DFT results

Compound; Symmetry; System; Functional; Remark; Vacuum work function [eV]
LaScPd2 (110) surface; P4/mmm, tetragonal; 9.5 Å film; PBEsol; -; 3.02
ScAu5; P-62m; (10-10) surface, 17.3 Å film; PBEsol; -; 4.77
BaIrO3 (10-10) surface; P63mc, hexagonal; 4.9 Å film; HSEsol; -; 3.19
TiIr; -; slab model of the (010) surface, about 8 Å thick ({110} on the underlying tetragonal axes), with Co for the outermost Ir; HSE06; doubtful; 4.13
Cr4Ru; I4/m; (100) surface, 9.6 Å film; HSE06; -; 4.24
RuCu (11-20) surface; P-6m2, hexagonal; 6.5 Å film; SOGGA; -; 4.60
CoGa2 (100) surface; I4/mmm, tetragonal; 5.9 Å film; PBEsol; -; 4.57
CoCu3 (11-20) surface; P-6m2, hexagonal; 7.5 Å film; r2SCAN; -; 4.42
FePtPdNi (100) surface; I-4m2, tetragonal; 7.6 Å film; HSE06; -; 4.64
CaZn2GaAl (100) surface; Imm2, orthorhombic; 12.2 Å film; mBEEF; -; 4.08
Zr3RhNi2Ga3 (10-10) surface; P-62m, hexagonal; 6.0 Å film; r2SCAN; -; 3.92
Au2GaSn2 (010) surface; Cmc21, orthorhombic; 19.4 Å film; r2SCAN+SOC; -; 4.34